Calculated properties

With PBEsol ΔSCF on r2SCAN+rVV10 geometries, we obtain for a C atom (in C6H8N, which has no bond to the surface; bonded to 2 C and N) of reacted aniline (turned into C6H8N (with H from the slab, with no bond to the surface)) on hydroxylated α-Al$_2$O$_3$(0001) (5.1 terminal OH/nm², 5.1 bridging OH/nm²) (areal coverage of 0.73 per square nanometer) (remark: not checked against measurements; other products may be lower) a C 1s BE shift from C bonded to N and 2 C in aniline vapor of 0.82 eV.

With PBEsol ΔSCF on r2SCAN geometries, we obtain for the complex formed by a C antisite on the Si site and Si-site P (C$_\text{Si}$–P$_\text{Si}$) in 4H-SiC (4H polytype, charge -1, on the Si site with 4 C at 1.88 to 1.89 Å, atom: C with 3 C at 1.60 to 1.61 Å, part of the defect) (remark: such values missed their lab check) a C 1s binding energy minus its site-averaged value in the defect-free lattice of 0.78 eV.

With r2SCAN ΔSCF on r2SCAN+rVV10 geometries, we obtain for a C atom (bonded to 2 H and 2 C; one of 2 alike) of intact adsorbed BuSH on Ir(111) surface with a 1/4 ML (2×2) oxygen overlayer in fcc hollow sites (areal coverage of 0.98 per square nanometer) (remark: not checked against measurements; the hole is probably overscreened in this small cell) a core-level C 1s binding-energy shift (relative to C bonded to 2 H and 2 C in gaseous BuSH, the lower in binding energy of 2 such, after adding the adsorbate-free surface's work function) of -0.58 eV, an initial-state part of the C 1s shift (relative to C bonded to 2 H and 2 C in gaseous BuSH, the lower in binding energy of 2 such, after adding the adsorbate-free surface's work function) of 0.90 eV and a final-state (screening) part of the C 1s shift (relative to C bonded to 2 H and 2 C in gaseous BuSH, the lower in binding energy of 2 such, after adding the adsorbate-free surface's work function) of -1.48 eV.

With HSE06 ΔSCF on r2SCAN+rVV10 geometries, we obtain for a C atom (bonded to 3 H and C) of intact adsorbed BuNH2 on TiO$_2$(001) (anatase, hydroxylated, terminal OH at 4.7 nm⁻²) (areal coverage of 0.78 per square nanometer) (remark: not checked against measurements; the real surface's full reconstruction is left out; at best metastable, as a reacted form is lower) a core-level C 1s binding-energy shift (relative to C bonded to 3 H and C in gaseous BuNH2) of -0.29 eV.

With HSE06 ΔSCF on r2SCAN+rVV10 geometries, we obtain for a C atom (in a molecule with no bond to the surface; bonded to 3 H and Si; one of 3 alike) of intact adsorbed SiMe3(OEt) on Si(100)-(2×1), with one OH and one H on each dimer, and every OH on the same side of the row (coverage 0.85 per nm²) (remark: not checked against measurements; the surface is metastable, as it has a lower form) a core-level C 1s binding-energy shift (relative to C bonded to 3 H and Si in gaseous SiMe3(OEt)) of -0.24 eV.

Calculations on a C atom (in C4H10Ga; bonded to 3 H and C; one of 2 alike) of reacted GaEt3 (split into C4H10Ga (on O) and C2H5 (on Zn)) on hydroxylated wurtzite ZnO(0001), with 5.6 bridging OH per nm² (coverage 0.92 per nm²) with HSE06 ΔSCF on r2SCAN+rVV10 geometries (remark: not checked against measurements; the slab has an unscreened polarization field; other products may be lower) yield a C 1s binding energy shift relative to C bonded to 3 H and C in gas-phase GaEt3 of -2.44 eV.

Calculations on a C atom (in a molecule with no bond to the surface; bonded to 3 H and Si; one of 2 alike) of intact adsorbed SiMe2(OMe)2 on hydroxylated α-cristobalite SiO$_2$(101) (single silanols, 4.9 OH/nm²) (areal coverage of 0.61 per square nanometer) with HSE06 ΔSCF on r2SCAN+rVV10 geometries (remark: not checked against measurements) yield a core-level C 1s binding-energy shift (relative to C bonded to 3 H and Si in gaseous SiMe2(OMe)2) of 0.15 eV.

Calculations on a C atom (bonded to 3 H and Si; one of 3 alike) of intact adsorbed SiMe3(NMe2) on uncovered (0001) face of ruthenium (areal coverage of 0.99 per square nanometer) with RPBE ΔSCF on r2SCAN+rVV10 geometries (remark: not checked against measurements; the hole is probably overscreened in this small cell; a charge-transfer final state, so the main line may lie higher) yield a core-level C 1s binding-energy shift (relative to C bonded to 3 H and Si in gaseous SiMe3(NMe2), after adding the adsorbate-free surface's work function) of 0.25 eV.

Calculations on a C atom (bonded to 2 H, C and O) of intact adsorbed EtOH on pristine β-Si$_3$N$_4$(10$\bar{1}$0) (areal coverage of 0.76 per square nanometer) with HSE06 ΔSCF on r2SCAN+rVV10 geometries (remark: not checked against measurements; a bond of the surface opens; less sure, as electrons probably drifted into a level that the hole pulls down) yield a core-level C 1s binding-energy shift relative to C bonded to 2 H, O and C in gaseous EtOH of 1.72 eV.

With PBEsol ΔSCF on r2SCAN+rVV10 geometries, we obtain for a C atom (in a molecule with no bond to the surface; bonded to H, 2 C and Ru; one of 8 alike) of intact adsorbed Ru(EtCp)2 on hydroxylated m-HfO$_2$($\bar{1}$11) with terminal and bridging OH coverages of 2.3 and 2.3 nm⁻² (areal coverage of 0.76 per square nanometer) (remark: not checked against measurements) a core-level C 1s binding-energy shift (relative to C bonded to H, 2 C and Ru in gaseous Ru(EtCp)2, a mean over 8 such atoms) of -0.33 eV.

Calculations on a C atom (bonded to 3 C and Ru; one of 2 alike) of intact adsorbed Ru(EtCp)2 on hydroxylated monoclinic ZrO2(-111), with 4.5 bridging OH per nm² (coverage 0.75 per nm²) with HSE06 ΔSCF on r2SCAN+rVV10 geometries (remark: not checked against measurements) yield a core-level C 1s binding-energy shift (relative to C bonded to 3 C and Ru in gaseous Ru(EtCp)2) of -0.37 eV.

With PBEsol ΔSCF on r2SCAN+rVV10 geometries, we obtain for a C atom (in C2H8N, which has no bond to the surface; bonded to 3 H and N; one of 2 alike) of reacted HNMe2 (turned into C2H8N (with H from the slab, with no bond to the surface)) on AlN(0001), with OH on three in four of the top Al atoms and H2O on the rest (coverage 1.00 per nm²) (remark: not checked against measurements; the slab has an unscreened polarization field; the surface is metastable, as it has a lower form; other products may be lower) a core-level C 1s binding-energy shift relative to C bonded to 3 H and N in gaseous HNMe2 of 0.19 eV.

Calculations on a C atom (bonded to H, 2 C and Zr; one of 5 alike) of intact adsorbed ZrCp(NMe2)3 on uncovered (110) face of molybdenum (areal coverage of 0.89 per square nanometer) with RPBE ΔSCF on r2SCAN+rVV10 geometries (remark: not checked against measurements; the hole is probably overscreened in this small cell; a charge-transfer final state, so the main line may lie higher) yield a core-level C 1s binding-energy shift (relative to C bonded to H, 2 C and Zr in gaseous ZrCp(NMe2)3, after adding the adsorbate-free surface's work function) of -0.18 eV.

Calculations on a C atom (in C6H18HfN3; bonded to 3 H and N; one of 6 alike) of the adsorbed product of the step Hf(NMe2)4 → Hf(NMe2)3* + NMe2* on uncovered (111) face of aluminum (areal coverage of 0.91 per square nanometer) with r2SCAN ΔSCF on r2SCAN+rVV10 geometries (remark: not checked against measurements; the product may have lower forms; the hole is probably overscreened in this small cell; a charge-transfer final state, so the main line may lie higher) yield a core-level C 1s binding-energy shift (relative to C bonded to 3 H and N in gaseous Hf(NMe2)4, a mean over 8 such atoms, after adding the adsorbate-free surface's work function) of -0.61 eV and a final-state (screening) part of the C 1s shift (relative to C bonded to 3 H and N in gaseous Hf(NMe2)4, a mean over 8 such atoms, after adding the adsorbate-free surface's work function) of -1.48 eV.

Calculations on a C atom (bonded to 1 H at 1.10 Å and 3 Si at 1.81 to 1.84 Å; bonded to the added H; 0.7 Å into the 4H-SiC from the interface) at interstitial H (charge -1; 1.7 Å into the 4H-SiC from the interface) in a stack of 4H-SiC(1$\bar{1}$00)/SiO$_2$ interface structure with r2SCAN ΔSCF on HSE06 geometries (remark: atoms' shifts narrowly missed their lab check; one small model of the interface) yield a C 1s core-level shift (CLS) referenced to the average binding energy inside the 4H-SiC with the defect absent of -0.79 eV.

Calculations on a C atom (in C2H5; bonded to 3 H and C) of reacted GaEt3 (split into C4H10Ga (on Ge) and C2H5 (on Si)) on bare Si$_{0.5}$Ge$_{0.5}$(100) in the p(2×2) buckled-dimer reconstruction (areal coverage of 0.82 per square nanometer) with HSE06 ΔSCF on r2SCAN+rVV10 geometries (remark: not checked against measurements; one random arrangement of the alloy; other products may be lower) yield a C 1s binding energy shift relative to C bonded to 3 H and C in gas-phase GaEt3 of -0.97 eV.

With HSE06 ΔSCF on r2SCAN+rVV10 geometries, we obtain for a C atom (in C4H10Al; bonded to 2 H, C and Al; one of 2 alike) of the adsorbed product of the step O-H* + AlEt3 → O-AlEt2* + C2H6 on OH-terminated amorphous Ta$_2$O$_5$ (4.7 OH nm⁻²) (areal coverage of 0.79 per square nanometer) (remark: not checked against measurements; one small patch, and a learned potential made the glass; the surface is metastable, as it has a lower form; the product may have lower forms) a XPS chemical shift of C 1s with respect to C bound to 2 H, C and Al in gaseous triethylaluminium of -1.87 eV.

Calculations on a C atom (bonded to 3 H and N; one of 6 alike) of intact adsorbed HfCp(NMe2)3 on uncovered (111) face of platinum (areal coverage of 0.94 per square nanometer) with PBEsol ΔSCF on r2SCAN+rVV10 geometries (remark: not checked against measurements) yield a ΔBE(C 1s) vs. C bonded to 3 H and N in HfCp(NMe2)3(g) (adsorbate-free surface work function added) of 0.21 eV.

With RPBE ΔSCF on r2SCAN+rVV10 geometries, we obtain for a C atom (in CH3; bonded to 3 H, and to Si of the surface) of reacted Pt(MeCp)Me3 (split into C2H6Pt (on Ni and Si), C6H7 (on Ni and Si) and CH3 (on Si)) on bare NiSi(010), in the setting Pnma, whose b is the shortest axis (coverage 0.89 per nm²) (remark: not checked against measurements; the thin slab distorts; the surface is metastable, as it has a lower form; other products may be lower) a C 1s XPS chemical shift vs. C bonded to 3 H and Pt in gas-phase (MeCp)PtMe3 (adsorbate-free surface work function added) of -1.09 eV.

With PBEsol ΔSCF on r2SCAN+rVV10 geometries, we obtain for a C atom (in C2H4; bonded to 2 H and C, and to 3 W of the surface) of the adsorbed product of the step Et* → CH2=CH2* + H* (earlier: Et is adsorbed alone) on uncovered (110) face of tungsten (areal coverage of 0.88 per square nanometer) (remark: not checked against measurements; the product may have lower forms) an E$_B$(C 1s) + Φ(adsorbate-free surface) − E$_B$(C 1s, C bonded to 3 H and C in C$_2$H$_6$ gas) of -1.10 eV.

Calculations on a C atom (bonded to 2 H, C and Zn; one of 2 alike) of intact adsorbed ZnEt2 on uncovered (111) face of copper (areal coverage of 0.67 per square nanometer) with PBEsol ΔSCF on r2SCAN+rVV10 geometries (remark: not checked against measurements; at best metastable, as a reacted form is lower) yield a core-level C 1s binding-energy shift (relative to C bonded to 2 H, C and Zn in gaseous ZnEt2, after adding the adsorbate-free surface's work function) of -1.61 eV.